Formula	Symmetry	Case	Functional	Result
Mn15TcN16	Im-3m	(001) surface, slab: large	r2SCAN meta-GGA	E<sub>ad</sub> of H using r²SCAN -0.41 eV; E<sub>ad</sub> of S using r²SCAN 0.26 eV; hydrogen adsorption energy minus sulfur adsorption energy with the r2SCAN meta-GGA functional -0.67 eV
MoP<sub>2</sub>S(001) surface	P-1	slab: large	r2SCAN meta-GGA	E<sub>ad</sub> of H using r²SCAN 0.08 eV; E<sub>ads</sub> of OH (r2SCAN) 0.13 eV; r2SCAN adsorption energy of H relative to that of OH -0.04 eV
Mg<sub>2</sub>Cu	Fddd	slab: large	r2SCAN meta-GGA	E<sub>ad</sub> of H using r²SCAN -0.35 eV; E<sub>ad</sub> of N using r²SCAN -0.45 eV; hydrogen adsorption energy minus nitrogen adsorption energy with the r2SCAN meta-GGA functional 0.09 eV
Ni4Zn3Ge	Im-3m	(110) surface, slab: large	r2SCAN meta-GGA	E<sub>ad</sub> of H using r²SCAN -0.66 eV; E<sub>ad</sub> of O using r²SCAN 0.04 eV; hydrogen adsorption energy minus oxygen adsorption energy with the r2SCAN meta-GGA functional -0.69 eV
Hf3Os2Hg2	I4/mmm	(001) surface, slab: large	r2SCAN meta-GGA	E<sub>ad</sub> of H using r²SCAN 0.44 eV
Ti<sub>2</sub>TaC<sub>3</sub>(100) surface	Cmmm	slab: large	r2SCAN meta-GGA	E<sub>ad</sub> of H using r²SCAN 0.20 eV
Mg<sub>3</sub>NiTi<sub>4</sub>N<sub>8</sub>(01-12) surface	R-3m	slab: large	r2SCAN meta-GGA	E<sub>ad</sub> of H using r²SCAN -0.39 eV; E<sub>ads</sub> of OH (r2SCAN) 0.25 eV; r2SCAN adsorption energy of H relative to that of OH -0.65 eV
Tl<sub>4</sub>In<sub>2</sub>Cr<sub>3</sub>HfTi<sub>2</sub>Se<sub>16</sub>(001) surface	P-1	slab: large	r2SCAN meta-GGA	E<sub>ad</sub> of H using r²SCAN -0.32 eV; E<sub>ads</sub> of OH (r2SCAN) 0.65 eV; r2SCAN adsorption energy of H relative to that of OH -0.97 eV
K2Ag3In	Pmma	-	r2SCAN meta-GGA	E<sub>ad</sub> of H using r²SCAN -0.26 eV; E<sub>ads</sub> of CO (r2SCAN) -0.42 eV; r2SCAN adsorption energy of H relative to that of CO 0.15 eV
Ni<sub>2</sub>InPb<sub>2</sub>Bi<sub>4</sub>(001) surface	Pmn2<sub>1</sub>	slab: large	r2SCAN meta-GGA	E<sub>ad</sub> of H using r²SCAN 0.52 eV
Pd<sub>5</sub>AuSn<sub>2</sub>	Pbam	slab: large	r2SCAN meta-GGA	E<sub>ad</sub> of H using r²SCAN -0.64 eV; E<sub>ad</sub> of S using r²SCAN -0.82 eV; hydrogen adsorption energy minus sulfur adsorption energy with the r2SCAN meta-GGA functional 0.18 eV
FeNiAs<sub>4</sub>(110) surface	P2/m	slab: large	r2SCAN meta-GGA	E<sub>ad</sub> of H using r²SCAN -0.24 eV